orthorhombic TiAl$_{5}$ (Cmmm) by PBEsol -> volume 16 Å³ per atom